We ran r2SCAN+rVV10 on MoCl5 adsorbed on a full inhibitor layer of ethanethiol (bound by EtSH → C2H5S* + ½ H2; 5.9 per nm²) on bare Mo(110) (1.54 nm² cell) (remark: the adsorbed precursor is ionized, so this holds only at about one per cell) and found that its shortest molybdenum–hydrogen distance, from the molecule to an inhibitor is 2.83 angstrom, its z-position of the precursor Mo relative to the top heavy atom of the undisturbed layer is 2.5 angstrom and its Bader charge of the adsorbate is -0.91 e.